[rVV10] In4PbGe3Te4 in Pm, No. 6: formation energy = -0.13 eV/atom
[MACE-MPA-0 (machine-learned potential)] BaLi2O2 in I41/amd: formation energy = -2.01 eV/atom
[PET-OMat-S (machine-learned potential)] CsRbCd2SbP in P-3m1, No. 164: formation energy = -0.32 eV/atom
[HSE] Rh5Pt in P-62m, No. 189: formation energy = 0.11 eV/atom
[PET-OMat-S (machine-learned potential)] Sr4PdCuZn2 in P-6, No. 174: formation energy = -0.32 eV/atom
[mBEEF] Fe4Sb5O13 in P-1, No. 2 (remark: not the ground state; doubtful: it includes the strain energy of another functional's geometry): formation energy = -1.47 eV/atom
[SevenNet-l3i5 (machine-learned potential)] ZrNi4S4 in I-42m, No. 121: formation energy = -0.57 eV/atom
[GGA-PBEsol] Ti6Zn2C in Fm-3m, No. 225: formation energy = -0.30 eV/atom